r²SCAN+rVV10 predicts that the etch step (*O)Si(CH3)3 + HF(g) + H2O(g) → (*O)SiF(CH3)2 + CH4(g) + H2O(g) (HF replacing CH3, with H2O as the proton's relay) on α-cristobalite SiO2(101) with 2.4 OSiMe3 and 2.4 OH per nm² (1.63 nm² cell) (remark: not checked against measurements) has a ΔEco-ads of the two molecules prior to reaction (negative means binding) of -1.49 eV, a reaction energy from the separated reactants to the separated products of -1.98 eV, a ΔE from separated reactants to adsorbed products, prior to desorption of -2.44 eV and an energy change on desorption of both gaseous products of 0.46 eV.